Computed values

We ran HSE06 on LiYBe2F8 (No. 119) and found that its net moment is 0.00 μB/atom.
We ran PBE on TlBOF2 (No. 62) and found that its density is 5.72 g/cm³, its energy above competing phases is 23 meV/atom and its cohesive energy is 5.05 eV/atom.